{"compound": "YMg₄Pd", "space_group": "Pmma, no. 51", "method": "r²SCAN", "L*": 86, "redness (a*)": -1, "b*": 4, "C*_ab": 4}
{"compound": "C₁₄H₁₈Cl₂HgN₂", "space_group": "P-4b2, no. 117", "method": "r2SCAN+rVV10", "electron effective mass in the ab plane [m_e]": 1.6, "electron mass parallel to the c-axis [m_e]": 2.3}
{"compound": "Rh₆IrPt₅", "space_group": "Immm, no. 71", "method": "r²SCAN", "imaginary part of the interband dielectric function at 3 eV": 14, "imaginary part of the interband dielectric function at 5 eV": 4.1}
{"compound": "Pt₃As₂", "space_group": "Ibam, no. 72", "method": "r²SCAN", "unscreened Drude plasma frequency ħω_p [eV]": 3.70, "lowest bare plasma energy over all polarisations [eV]": 3.32, "ħω of the lowest plasmon [eV]": 19.45, "localized surface plasmon resonance quality factor −ε_1/ε_2 at 633 nm": 0.22, "absorptance averaged over the solar spectrum in the opaque limit [%]": 41, "luminous transmittance T_lum for a 10 nm thin film [%]": 25}